Cs2PbSnCl6 in P4/m; PET-OMAD-S+D3(BJ) (machine-learned potential); V/N: 32.4 Å³ per atom
ordered AlP₀.₅As₀.₅ in P4̄m2, No. 115; PW91 (remark: doubtful); electron effective mass: 0.33 m_0
ordered Ge₀.₅Si₀.₅O₂ in Cmmm, No. 65, at 6 GPa; rigid-ion Morse (force field); V/N: 8.7 Å³ per atom
hexagonal Ta5Si3 in P63/mcm; PBE (remark: doubtful: it includes the strain energy of another functional's geometry); energy relative to the Fmmm phase: 113.1 meV atom⁻¹